Hf₂TeBr₂ [P6₃/mmc] was studied in DFT (r2SCAN), where its formation energy equals -1.06 eV per atom. Within DFT (PBEsol), LiGeSe [P-3m1] is found to have a formation energy of -0.64 eV per atom. CrP2N5 [C2/m] was studied in r²SCAN+rVV10, where its formation energy equals -0.38 eV per atom. LiBr [F4̄3m] was studied in DFT (r2SCAN), where its formation energy equals -1.74 eV per atom. In the lab, LiBr (cubic, Fm-3m) shows a formation enthalpy of -350 kJ/mol. Within DFT (r2SCAN), Cu₅C₂S [P1] is found to have a formation energy of -0.03 eV per atom. MgBe₄O₅ [Cmc2₁] was studied in r²SCAN+U, where its formation energy equals -2.99 eV per atom. Y6B [R-3] was studied in DFT (r2SCAN), where its formation energy equals -0.02 eV per atom. Zn₃Sb₂P₄ [P2₁] was studied in r²SCAN+rVV10, where its formation energy equals -0.17 eV per atom. BiPtTiO₆ [P2₁2₁2₁] was studied in r²SCAN+rVV10, where its formation energy equals -1.73 eV per atom. MgNi2Bi [P3] was studied in r²SCAN+rVV10, where its formation energy equals -0.06 eV per atom. Within DFT (r2SCAN), RbAgSnBi2 [P-3m1] is found to have a formation energy of -0.19 eV per atom. Within r²SCAN+rVV10, NbCuSiSb [Pmmn] is found to have a formation energy of -0.35 eV per atom. Within DFT (r2SCAN), Au5O(BO3) [C2/c] is found to have a formation energy of -0.53 eV per atom. Ba₂V₃(PF₆)F₁₈ [R3̄] was studied in hybrid DFT (HSE06), where its formation energy equals -3.07 eV per atom. Within r²SCAN+rVV10, AsTeO₄Br [P2₁/m] is found to have a formation energy of -0.98 eV per atom. CaAg₂WS₄ [Pma2] was studied in DFT (r2SCAN), where its formation energy equals -0.90 eV per atom. Within r²SCAN+rVV10, NaSrAuHgAs₂ [Pmma] is found to have a formation energy of -0.64 eV per atom. Within r²SCAN+U+rVV10, TiF₄ [P6₃/m] is found to have a formation energy of -3.57 eV per atom. Experimentally, TiF4 (Pnma) has a formation enthalpy of -392 kcal/mol. Within DFT (r2SCAN), Mn₂PtAl [I4/mmm] is found to have a formation energy of -0.52 eV per atom. Within DFT (r2SCAN), YIn₃O₆ [P1] is found to have a formation energy of -2.34 eV per atom. Within r²SCAN+rVV10, AuVSe₃ [P3̄m1] is found to have a formation energy of -0.40 eV per atom. Within r²SCAN+rVV10, TcClF₃ [P4̄2₁m] is found to have a formation energy of -2.03 eV per atom. Within r²SCAN+rVV10, InSnSiSb [P1] is found to have a formation energy of -0.03 eV per atom. BiRuTaO7 [P-1] was studied in r²SCAN+rVV10, where its formation energy equals -1.77 eV per atom. Within DFT (r2SCAN), Co₄Pt [I4/m] is found to have a formation energy of -0.04 eV per atom. Within r²SCAN+rVV10, GaSn₂Sb [P4̄2₁m] is found to have a formation energy of -0.08 eV per atom. Within DFT (r2SCAN), Ba3Sb2P4 [P21/c] is found to have a formation energy of -0.90 eV per atom. Within hybrid DFT (HSE06), Cd₃BeTe₄ [I4̄2m] is found to have a formation energy of -0.55 eV per atom. ZnNi₂ZrO₅ [Cm] was studied in r²SCAN+U, where its formation energy equals -2.11 eV per atom. Within DFT (r2SCAN), CuIn₂GeO₆ [Ibca] is found to have a formation energy of -1.56 eV per atom. CeNb₂Sb₄ [P4/mmm] was studied in r²SCAN+rVV10, where its formation energy equals -0.37 eV per atom. Within DFT (r2SCAN), RbK2LiGe2Si2 [Pmmn] is found to have a formation energy of -0.23 eV per atom.